Computed values

crystal & symmetry & functional & shear modulus [GPa] & Young's modulus [GPa] \\
\hline
hexagonal Hf₂CPo & #194 & DFT-PBEsol & 87 & 217 \\
tetragonal RuCd₂Sb & #136 & DFT-r2SCAN & 43 & 110 \\